First-principles data

With CHGNet 0.3.0 (machine-learned potential), we obtain for cubic perovskite barium stannate (uniaxial strain ∥ [111]: +1%, transverse dimensions constant) a softest optical mode frequency at q = 0 (negative if unstable) of 70.38 cm-1.
Calculations on rhombohedral ScAl3O6 in No. 148 with GGA-PBEsol yield a softest optical mode frequency at q = 0 (negative if unstable) of 177.3 cm-1, an average electronic part of the relative permittivity of 3.574, a directionally averaged long-wavelength refractive index of 1.891 and an extraordinary minus ordinary refractive index of -0.127.
Calculations on Ruddlesden-Popper strontium orthostannate in No. 139 (ε_biax = +1.2% in the (100) plane) with SevenNet-0 (machine-learned potential) yield a softest optical mode frequency at q = 0 (negative if unstable) of 62.54 cm-1.
Calculations on orthorhombic ZrHf2Nb2N5 in No. 44 with PET-OMat-S (machine-learned potential) yield a softest optical mode frequency at q = 0 (negative if unstable) of -157.5 cm-1.
Calculations on In2PAs in P3m1 (+3% biaxial strain in the (0001) plane) with r²SCAN yield a softest optical mode frequency at q = 0 (negative if unstable) of 31.38 cm-1.
Calculations on Hg2Cd2O3Se in P4/mmm with MACE-MPA-0 (machine-learned potential) yield a softest optical mode frequency at q = 0 (negative if unstable) of -132.0 cm-1.
Calculations on MgZnO2 in R-3m with GGA-PBE yield a softest optical mode frequency at q = 0 (negative if unstable) of 151.6 cm-1, an average electronic part of the relative permittivity of 4.066, a directionally averaged long-wavelength refractive index of 2.017 and an extraordinary minus ordinary refractive index of -0.015.
Calculations on alpha-tin monoxide (uniaxial strain ∥ [001]: +2.4%, transverse dimensions constant) with LDA yield a softest optical mode frequency at q = 0 (negative if unstable) of 114.4 cm-1.